DFT results

We ran DFT (r2SCAN) on BaCo₂AsP (#107) and found that its ε1 at 633 nm is 1.1 and its ε″(633 nm) is 11.
We ran r2SCAN+rVV10 on Ba₂PtBi₅ (#107) and found that its ε1 at 633 nm is -4.5 and its ε″(633 nm) is 17.
When Ir₂Zn₂B (#63) is calculated with DFT (r2SCAN), the ε1 at 633 nm is 5.6 and the ε″(633 nm) is 16.
We ran DFT (r2SCAN) on Ba₂AgGa₄Ge₃ (#115) and found that its ε1 at 633 nm is -1.6 and its ε″(633 nm) is 20.
When Ni₂PtSe₆ (#12) is calculated with r2SCAN+rVV10, the ε1 at 633 nm is -0.58 and the ε″(633 nm) is 23.
We ran DFT (r2SCAN) on MgAu3 (I4/mmm) and found that its ε1 at 633 nm is -14 and its ε″(633 nm) is 8.7.
We ran DFT (r2SCAN) on SrRhIrSn2 (P4/nmm) and found that its ε1 at 633 nm is -6.1 and its ε″(633 nm) is 13.
When Ru₂VIn (#123) is calculated with DFT (r2SCAN), the ε1 at 633 nm is 15 and the ε″(633 nm) is 37.
When YMn₆Ga₂Sn₄ (#191) is calculated with DFT (r2SCAN), the ε1 at 633 nm is -4.5 and the ε″(633 nm) is 20.
We ran DFT (r2SCAN) on L10 NiPt and found that its ε1 at 633 nm is -17 and its ε″(633 nm) is 23.
When Ba₃InSb₂O₉ (#164) is calculated with DFT (r2SCAN), the ε1 at 633 nm is 0.98 and the ε″(633 nm) is 1.3.
We ran DFT (r2SCAN) on Ba₂PdGe₆ (#164) and found that its ε1 at 633 nm is 1.6 and its ε″(633 nm) is 19.
When LaIn₂Bi₃ (#65) is calculated with r2SCAN+rVV10, the ε1 at 633 nm is -13 and the ε″(633 nm) is 26.
We ran DFT (r2SCAN) on Ag7Zn5 (C2/m) and found that its ε1 at 633 nm is -17 and its ε″(633 nm) is 9.1.
We ran DFT (r2SCAN) on Ru2HfGa (P4/mmm) and found that its ε1 at 633 nm is 17 and its ε″(633 nm) is 15.
When BaRhIn3Sn (Pmma) is calculated with DFT (r2SCAN), the ε1 at 633 nm is -3.0 and the ε″(633 nm) is 25.